Simulation summary

Sc-Mg-Zn compound Sc3MgZn4 (space group I4/mmm) by r2SCAN -> imaginary part of the interband dielectric function at 3 eV 13, imaginary part of the interband dielectric function at 5 eV 8.4
NdTeCl (space group P4/nmm) by r2SCAN+rVV10 shifted to the HSE06 gap (remark: 4f levels left out) -> calculated absorption onset relative to the band gap 0.34 eV, photon energy hν at the 10 per micron onset of direct absorption 2.71 eV, direct absorption coefficient at 589 nm 2.7 per μm, maximum theoretical PV efficiency for a 0.5-micrometer-thick absorber (direct absorption only) 23.1 %
lanthanum gold aluminum silicide (La2Au3Al4Si2) (space group Cmmm) by r2SCAN -> La-5d N(E_F) per eV per La atom 0.66, La-4f N(E_F) per eV per La atom 0.072, Au-5d N(E_F) per eV per Au atom 0.062, Al-3p N(E_F) per eV per Al atom 0.29, Si-3p N(E_F) per eV per Si atom 0.18
YSc2In3 (space group P4/mmm) by r2SCAN -> C11 73.2 GPa, C12 68.9 GPa, C13 62.5 GPa, C33 76.4 GPa, C44 58.7 GPa, C66 53.6 GPa